Simulation summary

(100)-oriented FeMnYGe$_{2}$ surface in I$\bar{4}$m2, no. 119, 3.9 Å film | r²SCAN+rVV10 | density of electronic states g(E) within roughly 0.2 eV on either side of the Fermi level 0.377 states/eV per atom | spin polarisation near the Fermi level 67.36 % | largest local magnetic moment (spin contribution) 3.708 μB
Hf$_{4}$SSe$_{6}$Te in P3m1, no. 156, O substitutional on Se ($\mathrm{O_{Se}}$) (site 6 of 6), 1 in 24 | r²SCAN+D3(BJ) | lattice constant a 3.738 Å | cell parameter along the c axis 25.03 Å | average distance from the dopant site to its 3 nearest neighbors 2.130 Å | relative change in volume per atom -1.036 %
SnAuBa in P6$_{3}$/mmc, no. 194, Bi substitutional on Sn ($\mathrm{Bi_{Sn}}$), 1 in 8 | GGA-PBEsol | density of electronic states g(E) within roughly 0.4 eV on either side of the Fermi level 0.755 states/eV per atom
IrRuYSi$_{2}$ in I$\bar{4}$m2, no. 119 | GGA-PBEsol | bulk modulus B$_{0}$ 179 GPa
Pb$_{4}$SSe$_{3}$ in P4/mmm, no. 123, neutral Se self-interstitial ($\mathrm{Se_{i}}$), 32-atom cell | HSE06@PBE | calculated widest band gap in the vicinity of the Fermi level 0.616 eV | calculated energy gap between occupied and unoccupied states 0.616 eV
SnIr$_{12}$Ge$_{3}$ in P$\bar{4}$2m, no. 111 | GGA-PBEsol | cell volume per atom 14.5 Å3/atom
AlInCl$_{6}$, 2D sheet | HSE | lattice constant a 6.268 Å | z$_{max}$ − z$_{min}$ of the atomic positions 2.741 Å
Cu$_{2}$NiCo in P$\bar{6}$m2, no. 187 | DFT-LDA (remark: doubtful: it includes the strain energy of another functional's geometry) | formation energy from the elements 0.12 eV atom⁻¹